Computed values

reaction Sc(Me-amd)3(g) + 2 [AlCl3]2(g) + 4 H2(g) → Al3Sc(s) + Al(Me-amd)Cl2(g) + 2 CH3CHNCH3(g) + 2 HCN(g) + 10 HCl(g), Me-amd: N,N'-dimethylacetamidinate by r2SCAN+rVV10//rev-vdW-DF2 (remark: this method missed its lab check, putting depositions too far uphill) → reaction energy (electronic) 18.17 eV, Gibbs reaction energy at 200 °C, all gases at 1 bar each 11.93 eV, Gibbs reaction energy at 300 °C, all gases at 1 bar each 10.73 eV, Gibbs reaction energy at 400 °C, all gases at 1 bar each 9.55 eV
reaction [RuF5]2(g) + 11/2 SiH4(g) → Ru2Si3(s) + 5/2 SiF4(g) + 11 H2(g) by RPBE//rev-vdW-DF2 (remark: this method missed its lab check, putting depositions too far uphill) → reaction energy (electronic) -21.64 eV, Gibbs reaction energy at 200 °C, all gases at 1 bar each -25.40 eV, Gibbs reaction energy at 300 °C, all gases at 1 bar each -26.11 eV, Gibbs reaction energy at 400 °C, all gases at 1 bar each -26.85 eV
reaction RuCp2(g) + 25/2 O2(g) → Ru(s) + 10 CO2(g) + 5 H2O(g) by RPBE//rev-vdW-DF2 (remark: this method missed its lab check, putting depositions too far uphill) → reaction energy (electronic) -51.83 eV, Gibbs reaction energy at 200 °C, all gases at 1 bar each -52.28 eV, Gibbs reaction energy at 300 °C, all gases at 1 bar each -52.45 eV, Gibbs reaction energy at 400 °C, all gases at 1 bar each -52.64 eV
the reaction Mo(N(CH3)2)4(g) + 2 N2H4(g) → Mo(s) + 8 HCN(g) + 12 H2(g) by optB88-vdW//rev-vdW-DF2 (remark: this method missed its lab check, putting depositions too far uphill) → reaction energy (electronic) 12.18 eV, Gibbs reaction energy at 200 °C, all gases at 1 bar each -1.99 eV, Gibbs reaction energy at 300 °C, all gases at 1 bar each -4.30 eV, Gibbs reaction energy at 400 °C, all gases at 1 bar each -6.65 eV
the reaction MoBr4(g) + 8 SiH2I2(g) → MoSi2(s) + 4 SiI4(g) + 2 SiBr2(g) + 8 H2(g) by rev-vdW-DF2 (remark: this method missed its lab check, putting depositions too far uphill) → reaction energy (electronic) -1.41 eV, Gibbs reaction energy at 200 °C, all gases at 1 bar each -3.69 eV, Gibbs reaction energy at 300 °C, all gases at 1 bar each -4.10 eV, Gibbs reaction energy at 400 °C, all gases at 1 bar each -4.52 eV
reaction 3 Ir(Me-amd)(CO)2(g) + 5 SiH3N(CH3)2(g) → Ir3Si5(s) + 3 CH3CHNCH3(g) + 5 CH3NCH2(g) + 3 HCN(g) + 6 CO(g) + 23/2 H2(g), Me-amd: N,N'-dimethylacetamidinate by RPBE//rev-vdW-DF2 (remark: this method missed its lab check, putting depositions too far uphill) → reaction energy (electronic) 9.38 eV, Gibbs reaction energy at 200 °C, all gases at 1 bar each -5.53 eV, Gibbs reaction energy at 300 °C, all gases at 1 bar each -8.15 eV, Gibbs reaction energy at 400 °C, all gases at 1 bar each -10.80 eV
reaction Ni(tmeda)Cl2(g) + 5 SiH2I2(g) → NiSi2(s) + tmeda(g) + 1/2 SiCl4(g) + 5/2 SiI4(g) + 5 H2(g), tmeda: tetramethylethylenediamine by RPBE//rev-vdW-DF2 (remark: this method missed its lab check, putting depositions too far uphill) → reaction energy (electronic) -1.69 eV, Gibbs reaction energy at 200 °C, all gases at 1 bar each -3.17 eV, Gibbs reaction energy at 300 °C, all gases at 1 bar each -3.43 eV, Gibbs reaction energy at 400 °C, all gases at 1 bar each -3.70 eV
overall reaction Rh(CH$_{2}$CHCH$_{2}$)(CO)$_{2}$(g) + (1/4) H$_{2}$O(g) → Rh(s) + (11/12) CH$_{3}$CHCH$_{2}$(g) + (9/4) CO(g) by r2SCAN+rVV10//rev-vdW-DF2 (remark: this method missed its lab check, putting depositions too far uphill) → reaction energy (electronic) 1.20 eV, Gibbs reaction energy at 200 °C, all gases at 1 bar each -0.21 eV, Gibbs reaction energy at 300 °C, all gases at 1 bar each -0.48 eV, Gibbs reaction energy at 400 °C, all gases at 1 bar each -0.75 eV
reaction Ir(MeCp)(cod)(g) + 37/2 H2(g) → Ir(s) + 14 CH4(g), cod: 1,5-cyclooctadiene by rev-vdW-DF2 (remark: this method missed its lab check, putting depositions too far uphill) → reaction energy (electronic) -14.79 eV, Gibbs reaction energy at 200 °C, all gases at 1 bar each -10.08 eV, Gibbs reaction energy at 300 °C, all gases at 1 bar each -9.65 eV, Gibbs reaction energy at 400 °C, all gases at 1 bar each -9.15 eV
reaction TiCl4(g) + Si2Cl6(g) + 5 H2(g) → TiSi2(s) + 10 HCl(g) by RPBE//rev-vdW-DF2 (remark: this method missed its lab check, putting depositions too far uphill) → reaction energy (electronic) 7.11 eV, Gibbs reaction energy at 200 °C, all gases at 1 bar each 4.97 eV, Gibbs reaction energy at 300 °C, all gases at 1 bar each 4.53 eV, Gibbs reaction energy at 400 °C, all gases at 1 bar each 4.10 eV
reaction 2 RuAl(s) + Al(C2H5)3(g) → Ru2Al3(s) + 9/4 C(s) + 15/4 CH4(g) by r2SCAN+rVV10//rev-vdW-DF2 (remark: this method missed its lab check, putting depositions too far uphill) → reaction energy (electronic) -3.25 eV, Gibbs reaction energy at 200 °C, all gases at 1 bar each -4.70 eV, Gibbs reaction energy at 300 °C, all gases at 1 bar each -4.97 eV, Gibbs reaction energy at 400 °C, all gases at 1 bar each -5.23 eV
reaction Rh(C2H4)2Cp(g) + 2 AlH(CH3)2(g) → RhAl(s) + AlCp(g) + 1/3 CH2CHCCH(g) + 2 C2H4(g) + H2(g) + 8/3 CH4(g) by r2SCAN+rVV10//rev-vdW-DF2 (remark: this method missed its lab check, putting depositions too far uphill) → reaction energy (electronic) -2.22 eV, Gibbs reaction energy at 200 °C, all gases at 1 bar each -4.37 eV, Gibbs reaction energy at 300 °C, all gases at 1 bar each -4.80 eV, Gibbs reaction energy at 400 °C, all gases at 1 bar each -5.21 eV
reaction TaCp(CO)4(g) + Si2H6(g) → TaSi2(s) + 5/2 C2H4(g) + 4 CO(g) + 1/2 H2(g) by RPBE//rev-vdW-DF2 (remark: this method missed its lab check, putting depositions too far uphill) → reaction energy (electronic) 1.46 eV, Gibbs reaction energy at 200 °C, all gases at 1 bar each -1.89 eV, Gibbs reaction energy at 300 °C, all gases at 1 bar each -2.59 eV, Gibbs reaction energy at 400 °C, all gases at 1 bar each -3.28 eV
reaction Ru(C6H6)(chd)(g) + 2 SiHCl3(g) → RuSi(s) + 2 C6H6(g) + SiCl4(g) + H2(g) + 2 HCl(g), chd: 1,3-cyclohexadiene by rev-vdW-DF2 (remark: this method missed its lab check, putting depositions too far uphill) → reaction energy (electronic) -0.75 eV, Gibbs reaction energy at 200 °C, all gases at 1 bar each -2.82 eV, Gibbs reaction energy at 300 °C, all gases at 1 bar each -3.19 eV, Gibbs reaction energy at 400 °C, all gases at 1 bar each -3.57 eV
reaction (CH3)3CNH2(g) → 5/4 C(s) + 1/2 N2(g) + 11/4 CH4(g) by rev-vdW-DF2 (remark: not checked against measurements) → reaction energy (electronic) -0.53 eV, Gibbs reaction energy at 200 °C, all gases at 1 bar each -2.19 eV, Gibbs reaction energy at 300 °C, all gases at 1 bar each -2.48 eV, Gibbs reaction energy at 400 °C, all gases at 1 bar each -2.77 eV
reaction NbCp(CO)4(g) + 11/3 SiH2I2(g) → NbSi2(s) + 5/3 SiI4(g) + 5/3 CH3CCH(g) + 4 CO(g) + 5/2 H2(g) + 2/3 HI(g) by rev-vdW-DF2 (remark: this method missed its lab check, putting depositions too far uphill) → reaction energy (electronic) 4.56 eV, Gibbs reaction energy at 200 °C, all gases at 1 bar each 0.62 eV, Gibbs reaction energy at 300 °C, all gases at 1 bar each -0.14 eV, Gibbs reaction energy at 400 °C, all gases at 1 bar each -0.89 eV